Calculated properties

HSE06 gives the hydrogen–zirconium complex (H_i–Zr_Si) in low quartz (SiO2) (spin-polarized, total moment 1 μB at charge state 0 and 0 μB at charge state -1, not the lowest-energy structure but a metastable one at charge state 0) (remark: one charge is never the lowest (negative U); the carrier moves to other atoms on the way, and a lower barrier may exist; one vibration describes it poorly; such barriers missed their lab check, and real ones can be far lower) a classical capture barrier from the configuration-coordinate curves (hole capture at charge -1) of 1.28 eV and a Marcus capture barrier (hole capture at charge -1) of 0.17 eV.

DD-r2SCAN gives the oxygen vacancy in α-SnO (μ_tot(q = +1) = 1 μB, μ_tot(q = 0) = 0 μB) (remark: one charge is never the lowest (negative U); from an extrapolated curve; such barriers missed their lab check, and real ones can be far lower) a classical capture barrier from the configuration-coordinate curves (electron capture at charge +1) of 0.03 eV.

HISS gives a vacancy of Si next to interstitial H in 4H-SiC (P63mc) (on the quasi-cubic site of Si, net spin 1 μB at charge -2 and 0 μB at charge -3) (remark: such barriers missed their lab check, and real ones can be far lower) a classical capture barrier from the configuration-coordinate curves (electron capture at charge -2) of 0.02 eV and a Marcus capture barrier (electron capture at charge -2) of 0.03 eV.

r2SCAN predicts that the hydrogen–fluorine complex (H_i–F_O) in sapphire (Al2O3) (spin-polarized, total moment 1 μB at charge state -1 and 0 μB at charge state -2, not the lowest-energy structure but a metastable one at charge state -1) (remark: one charge is never the lowest (negative U); it has rearranged away from the named sites; such barriers missed their lab check, and real ones can be far lower) has a classical capture barrier from the configuration-coordinate curves (electron capture at charge -1) of 0.24 eV.